Calculated properties

r2SCAN run on BaInBi (space group P3m1), (112̄0) facet (remark: on (11−20), next to Ba and In) finished: ΔE‡_diss(H₂O*, r²SCAN) = 0.65 eV, final-state energy for H₂O dissociation onto adjacent sites (r2SCAN) = -1.17 eV, r2SCAN saddle-point energy for H₂O dissociation = -0.021 eV
r2SCAN run on Pr2Mn3Cu9Sb7 (space group P-6) finished: ΔHf = -0.28 eV atom⁻¹